Computed values

- a-SiO<sub>2</sub> with 4.1 surface OH sites per nm², etch step (*O)2SiF2 + H2S(g) → (*O)SiF2(SH) + *OH (H2S breaking the Si-O back bond; once the site has reacted with 1 HF), 1.45 nm² slab cell, reaction at the Si with starting bonds of 1.57 and 1.58 Å to F and 1.60 and 1.61 Å to O, of which the 1.61 Å one is cleaved: r2SCAN+rVV10 (remark: one patch of a glass that a learned potential made; one site of one small amorphous model; the surface is metastable, as it has a lower form; charges from the smooth valence density) AIM atomic charge of the reacting Si at the TS geometry 3.18 e, AIM atomic charge of the reacting O at the TS geometry -1.54 e, AIM atomic charge of the reacting S at the TS geometry -0.52 e, AIM atomic charge of the reacting H at the TS geometry 0.55 e